We ran hybrid DFT (HSE06) on interstitial O in BiSbTe3 (P2/m) (an ordered alloy) (remark: an unsure finite-size correction; a lower state may be missing; spin-orbit coupling matters here, and is left out; a charge may not be stable; this method missed its lab check) and found that its transition level ε(−2/0) measured from the VBM is 0.36 eV and its transition level ε(−2/0) measured down from the CBM is 0.28 eV.
We ran r²SCAN+rVV10 on a surface Hf atom (bonded to 6 O, and to O of the adsorbate; 1.9 Å below the adsorbate-free surface's top heavy atom) beside intact adsorbed RuO4 on hydroxylated m-HfO2(-111) surface with terminal OH, bridging OH and H2O coverages of 2.3, 2.3 and 2.3 nm⁻² (coverage 0.76 per nm²) (remark: a bond of the surface opens) and found that its smallest bonded Hf–O distance is 2.04 angstrom, its longest Hf–O bond is 2.29 angstrom and its surface–adsorbate Hf–O bond length is 2.19 angstrom.
We ran r²SCAN with half a core hole on an O atom (neighbours Ga at 1.91 Å (which has 4 O), In at 2.11 Å (5 O), In at 2.26 Å (6 O), In at 2.30 Å (6 O)) in In-Ga-Zn oxide (amorphous, 10:1:1 metal atomic ratio) (defect-free, quenched sample 6, 1 eV broadening, energy scale calibrated to ZnO's measured peak) (remark: not checked against measurements; a learned potential made the glass) and found that its cross section at the 1st of 2 maxima in the O K-edge NEXAFS spectrum is 1.31 Mb and its O K-edge absorption cross section at the 2nd of 2 peaks is 0.94 Mb.
We ran a collision-limit estimate on CCSD(T)//PBE0-D3(BJ) on the gas-phase reaction Fe(CO)3 → Fe(CO)2 + CO (remark: not checked against measurements; a large T1 diagnostic; the program warned about an electronic state) and found that its maximum possible log10 k∞ at 200 °C, k∞ in s⁻¹ is 4.0, its maximum possible log10 k∞ at 300 °C, k∞ in s⁻¹ is 6.3 and its maximum possible log10 k∞ at 400 °C, k∞ in s⁻¹ is 7.9.
When the reaction Ir(EtCp)(CO)2* + O* → Ir(CO)2* + cyclo[C(CH2CH3)(O)CHCHCHCH]* on Ir(111) is calculated with harmonic transition-state theory on r²SCAN+rVV10//rev-vdW-DF2 (remark: the same calculation in rev-vdW-DF2 missed its lab check on barriers; an adsorbate's ring lies on the surface, and has nearly left its metal; the saddle is only one stage's, and another may be higher; a lower path, on which other bonds change too, may exist; a much lower path may exist; DFT didn't follow the whole path), the log10 of the forward reaction rate per site in s⁻¹ at unit coverages and 200 °C is -2.6, the log10 of the forward reaction rate per site in s⁻¹ at unit coverages and 300 °C is 0.1 and the log10 of the forward reaction rate per site in s⁻¹ at unit coverages and 400 °C is 2.1.
When the gas-phase reaction HfCp2Cl2 + Si(NH2)4 → Hf(NH2)Cp2Cl + SiCl(NH2)3 (second reactant: a molecular model of an amino group; surface modeled: silicon nitride) is calculated with ωB97X-D3(BJ), the Hf–Cl interatomic distance for the bond that reacts in the first reactant is 2.41 angstrom, the first-reactant Mayer bond order for the Hf–Cl bond that undergoes reaction is 1.03, the q_Hirshfeld(Hf) in the first reactant is 0.51 e, the reacting Si-N bond distance in reactant 2 is 1.72 angstrom, the Mayer bond order of the reacting Si-N bond in the second reactant is 1.18 and the Hirshfeld charge of the silicon atom in the second reactant is 0.46 e.
When the cleavage reaction N2H4(a) → 2 NH2(a) on the CH3-covered Ru(0001) facet (5.9 CH3 per square nanometre) (1.02 nm² cell) is calculated with harmonic transition-state theory on r²SCAN+rVV10//rev-vdW-DF2 (remark: the same calculation in rev-vdW-DF2 missed its lab check on clean surfaces' barriers), the lg(k_fwd/s⁻¹) at 200 °C is 10.0, the lg(k_fwd/s⁻¹) at 300 °C is 10.5, the lg(k_fwd/s⁻¹) at 400 °C is 10.9 and the log10 of the reverse rate coefficient in s⁻¹ per surface site at 300 °C, for unit coverages of the reacting species is -4.6.
We ran PBEsol ΔSCF on r²SCAN+rVV10 geometries on a C atom (bonded to 2 H, O and C; one of 4 alike) of intact adsorbed Si(OEt)4 on a-Al2O3 (7.2 OH/nm²) (coverage 0.45 per nm²) (remark: its lab check passed, but had no case like this; one small patch, and a learned potential made the glass; the surface is metastable, as it has a lower form) and found that its C 1s core-level binding energy (CLBE, from the surface's pre-adsorption vacuum level, aligned to one measured peak) is 292.01 eV.
When a single Y adatom on Ni(100) is calculated with RPBE, the shortest adatom–Ni bond length at the saddle point of the hop with the lowest activation energy is 2.41 angstrom, the saddle-point height over the outermost atom of the clean surface, lowest-energy hopping path is 1.93 angstrom, the Bader charge at the saddle point of the lowest-barrier hop is 1.32 e and the abs(μ_spin) on the adatom (Hirshfeld, easiest-hop saddle) is 0.23 Bohr magnetons.
When an extra Pt atom in organosilicate glass (SiCOH) with CH2 as a quarter of its bridges (charge 0, mean over cells) is calculated with HSE06 on r²SCAN geometries (remark: not checked against measurements; the glass is a bond-switching model; a lower path may be missing), the barrier to diffuse 10 Å from its lowest-energy site is 1.99 eV.
When a heterostructure of monolayer PtSe2 on polar monolayer CuBiP2S6 (√3×√3 on 1×1 cells, rotated by 30°, the polar layer strained to fit, the polar layer's dipole away from PtSe2, which lies on its side without the Cu) is calculated with r²SCAN+rVV10 (remark: not checked against measurements), the interlayer cohesive energy is 16.18 meV/Å^2, the d_int (distance between the layers' facing atomic planes) is 3.140 angstrom, the electrostatic potential difference (top vacuum minus bottom vacuum) is -0.346 V and the sheet density of electrons donated to PtSe2 by the polar layer is 1.56 ×10¹² cm⁻².
We ran DFT (r2SCAN) on aluminum-site phosphorus in ordered AlSb0.125As0.875 (F-43m) (an ordered alloy, on the 16e site with 3 As + 1 Sb neighbours at a mean 2.49 Å) and found that its unpaired electron number in the q = +2 state is 0.0, its unpaired electron number in the q = +1 state is 1, its unpaired electron number in the q = 0 state is 0.0 and its m_loc(P), q = +1, PAW-sphere projection is 0.11 Bohr magnetons.
When a monolayer of MgBr2 sliding over an identically oriented HfSe2 monolayer from the AbC AbC to the AbC BcA arrangement (sites lettered from the bottom, anions in capitals, strained to a common lattice) is calculated with DFT (LDA) (remark: not checked against measurements), the ideal interlayer shear strength for sliding from AbC AbC stacking is 332 MPa.
We ran HISS on N on O's site near the interface of amorphous HfO2 on amorphous InGaZn4O7 (0.7 Å into the amorphous HfO2 from interface 2, at a site bonded to 3 Hf) (remark: one site in one model; a metastable level in HSE06; the defect moves or rebonds away from this site; includes a wider rearrangement of the stack; not converged with the cell's size; its depth differs with its charge; the same calculation in HSE06 missed its lab check) and found that its (+4/+3) charge transition level above the a-InGaZn4O7 VBM is 3.34 eV.
When Au on Ga's site in β-Ga2O3 (C2/m) (charge +1, spin 1/2, on the Ga site with 6 O at a mean 2.00 Å, about C1 symmetry, nucleus: Au with 6 O at 1.99 to 2.25 Å, part of the defect and with the most spin) is calculated with hybrid DFT (HSE06) (remark: transition-metal guests' couplings missed their lab check; the orbital term is left out, and may be large), the isotropic part of the ¹⁹⁷Au hyperfine tensor is -74.9 MHz and the b(¹⁹⁷Au) (A∥ = A_iso + 2b) is 18.0 MHz.
We ran one-shot HSE06 on r²SCAN+rVV10 orbitals and geometries on an unsupported 5-cation-layer ZrO2 (111) slab cleaved from the cubic Fm-3m phase (with 2 × (O replaced by NH) on each face per 45 Å² cell) (remark: not checked against measurements; the film left that phase as it relaxed, and what it became depends on the search; sensitive to the arrangement of H; the k-mesh can miss a band edge) and found that its ionisation energy (mean of both faces) is 6.11 eV, its EA (average of both surfaces) is 1.57 eV and its computed band gap Eg (counting any surface states) is 4.5 eV.
When the reaction Si2H6(g) + H* → SiH3* + SiH4(g) (exchange with a surface group; the molecule's Si atom gives one of its own H atoms to the leaving group, and takes the surface's) at a surface Sn atom next to Ge on Ge(001) surface with a 2×1 surface unit cell and H termination (2.56 nm² cell) is calculated with ωB97M-V//r²SCAN+rVV10 (remark: not checked against measurements), the activation energy from the adsorbed state is 1.92 eV, the transition-state energy relative to the separated reactants is 1.45 eV, the reverse barrier from the adsorbed products is 2.20 eV and the overall energy barrier including desorption (largest rise from any state to a later one) is 1.92 eV.
When interfacial Se in the Cu(111)/N-TiN(111) coincidence interface (N-terminated TiN) (one solute atom per 0.66 nm², matched at 4:3 surface cells, rotated by 30°, TiN strained by -2.4% and -2.4%) is calculated with DFT (r2SCAN) (remark: this method missed its lab check; an idealized interface, with no sites tried inside the TiN), the change in ideal work of separation per segregant atom, Rice-Wang thermodynamic model, segregant on the TiN fracture surface (negative if embrittling) is -0.53 eV and the W_sep(segregated) − W_sep(clean) per unit area, solute on the TiN fracture surface is -0.13 J m⁻².
When magnesium-site copper in MgO (charge 0, spin 1/2, about D4h symmetry, nucleus: Mg with 6 O at 2.06 to 2.11 Å, 4.22 Å from the atom with the most spin, mean of 4 alike) is calculated with hybrid DFT (HSE06) (remark: the isotropic part lacks core polarization), the isotropic part of the ²⁵Mg hyperfine tensor is -0.43 MHz and the axial component b of the ²⁵Mg hyperfine tensor (A∥ = A_iso + 2b) is -0.12 MHz.
We ran transition-state theory on RPBE with r²SCAN+rVV10's prefactor on a single W adatom on the Cu(100) surface whose outermost layer is one-quarter Pd (remark: not checked against measurements; functionals disagree on its spin; the added element's arrangement is assumed) and found that its surface-diffusion hop rate per path, lowest-barrier direction, 25 °C is 1.4 s⁻¹, its surface-diffusion hop rate per path, lowest-barrier direction, 100 °C is 420 s⁻¹, its surface-diffusion hop rate per path, lowest-barrier direction, 250 °C is 280000 s⁻¹ and its surface-diffusion hop rate per path, lowest-barrier direction, 400 °C is 1e+07 s⁻¹.
When gaseous AlMeF2 (name: difluoro(methyl)aluminium) is calculated with binary-encounter-Bethe (BEB) theory on G0W0 levels//ωB97X-D3(BJ) (remark: not checked against measurements), the electron energy at which the ionization cross section peaks is 91 eV.
We ran DFT-PBEsol on the band of the Ge-H stretch of GeH bonded to three Si (one mode per cell) at the reacting site after the step H2O(g) → OH* + H* (at the two atoms of one dimer (bare Si and bare Ge)) on silicon (001) (clean, 2x1 reconstruction) (2.4 nm² cell) (remark: not checked against measurements; the product may have lower forms) and found that its IR intensity per cell with the field normal to the surface is 20 km/mol.
When the band of the Si-O stretch of OH bonded to Si (the higher in wavenumber of 2 such; 2 modes per cell) at the reacting site after the step O-H* + SiMe3(NC4H8) → O-SiMe2(NC4H8)* + CH4 on amorphous SiO2 with a surface OH density of 4.1 nm⁻² (1.5 nm² cell) is calculated with r²SCAN+rVV10 (remark: one small patch, and a learned potential made the glass; the product may have lower forms), the mean bond length ⟨r⟩ of the stretching bonds is 1.605 angstrom, the interatomic force constant along the bond axis, from the Cartesian Hessian is 29.3 eV/Å² and the assigned motion's contribution to the vibrational band is 73 %.
We ran LAK on r²SCAN geometries on an In atom (neighbours O at 2.01, 2.10, 2.12 and 2.65 Å; nearest metal In at 3.09 Å; 2.46 Å from the defect) with the most spin in its sphere at an O vacancy holding one H (charge 0; as H on metal; the missing O was bonded to 4 In; nearest metals In at 2.4 Å, In at 2.5 Å, In at 2.5 Å, In at 2.5 Å and In at 2.6 Å) in amorphous In2O3 (remark: a learned potential made the glass; it may ionize in a larger cell; this form is never the stable one in HSE06) and found that its s-orbital spin population in the atom's PAW sphere is 0.114 electrons, its p component of the local spin magnetization in the PAW sphere is 0.086 electrons and its d contribution to the atomic spin moment inside the PAW sphere is 0.001 electrons.
When the ligand transfer F* + HBr → Br* + HF, which hands Br to a top Hf atom (originally bonded to 6 F) on HfF4(100) (1.52 nm² cell) is calculated with r²SCAN+rVV10 (remark: not checked against measurements), the energy of the most stable bound state found, relative to the separated reactants is -0.81 eV and the reaction energy from the most strongly bound state found to the separated products is 1.05 eV.
We ran DFT-PBEsol on Pca2₁ Hf0.5Zr0.5O2 with 6.25% Sn on the cation sites ((111) film at 0% biaxial strain, one quasi-random Hf15Zr15Sn2O64 cell, uniform polarization reversal with the polar and spacer layers swapping roles) (remark: not checked against measurements; another path to the same state is lower) and found that its barrier height for polarization switching is 70.3 meV per formula unit.
When an O atom (bonded to 2 In and 2 Zn; 3.17 Å from the defect) at an O vacancy with one H 3.5 Å away (charge -1; as H on metal; the missing O was bonded to 1 In and 3 Zn; the metals nearest to the vacant site are Zn at 1.5 Å, Zn at 2.0 Å, Zn at 2.1 Å, In at 2.1 Å and In at 3.5 Å) in amorphous In-Zn-O with In:Zn = 1:3 is calculated with LAK on r²SCAN geometries (remark: such values missed their lab check; a learned potential made the glass; it may ionize in a larger cell; metals trap two of the electrons, and in HSE06 such forms are almost never as stable as charge +1; the sign means little, as η is near 1), the ¹⁷O quadrupole coupling constant (C_Q) is -2.14 MHz.
When O interstitial (O_i) near the interface, o-Hf0.5Zr0.5O2(100) on a-SiO2 (0.8 Å into the amorphous SiO2 from interface 2, bonded to 1 O + 1 Si at charge +2, bonded to 1 Hf + 2 Si at charge -2) is calculated with TASK (remark: one site in one model; a metastable level in HSE06; not converged with the cell's size; the same calculation in HSE06 missed its lab check), the CTL (-1/-2) relative to the o-Hf0.5Zr0.5O2 VBM is 1.72 eV.
When the recoil ejection of F from the surface of hydrogen-terminated Si0.5Ge0.5 (100)-(2×1) with singly capped dimer atoms, modified by adding 2.4 × 10¹⁴ cm⁻² of HF (kick along the outward normal to the F atom, which has 1 F-Si bond to the surface and is outermost, 1.22 nm² cell at 0 K, one trajectory after a recoil of 5.374 eV, the departing fragment being the kicked atoms with any ligands that hung on them, less any that have broken away) is calculated with r²SCAN molecular dynamics (remark: may be off, as the trajectory didn't conserve energy well), the backward pull on the departing fragment at 7.6 fs is 3.82 eV/Å, the backward pull on the departing fragment at 16.44 fs is 4.02 eV/Å, the backward pull on the departing fragment at 32.94 fs is 4.35 eV/Å and the backward pull on the departing fragment at 112.44 fs is 3.13 eV/Å.
We ran harmonic transition-state theory on rev-vdW-DF2 on the reaction Al(C2H5)3* → Al(C2H5)2* + C2H5* on Al-terminated RuAl(100) precovered with 7.4 CO per nm² (1.07 nm² cell) (remark: this method missed its lab check on clean surfaces' barriers; the barrier may be too high, as the path starts above the reactants' lowest state; the surface itself rearranges; the layer rearranges into a higher form than its reference, and a lower one may exist; any barrier to entering the layer is left out; an earlier saddle may be higher; may be too fast, as any rise to the separated fragments isn't counted) and found that its log₁₀ of the reaction probability per gas-surface collision at 300 °C, without blocking by the layer is -2.8.
We ran hybrid DFT (HSE06) on silicon-site palladium in 4H-SiC (P6_3mc) (4H polytype, charge -1, spin 3/2, on the hexagonal site of Si, about C3v symmetry, nucleus: Pd with 4 C at 2.08 to 2.09 Å, part of the defect and with the most spin) and found that its Voronoi spin population of the atom is 1.016 electrons, its s-orbital spin population in the atom's PAW sphere is -0.003 electrons, its integrated p spin density inside the atomic PAW sphere is 0.101 electrons, its integrated d spin density inside the atomic PAW sphere is 0.723 electrons and its f-projected spin magnetization within the atom's PAW sphere is 0.001 electrons.
We ran r²SCAN with HSE06 band edges on interstitial W in cubic Sc2O3 (Ia-3) (with the pure elements as reservoirs) (remark: a lower state may be missing; not checked against measurements) and found that its defect formation energy E^f for a mid-gap Fermi level is 4.91 eV and its equilibrium charge state for a mid-gap Fermi level is 2 e.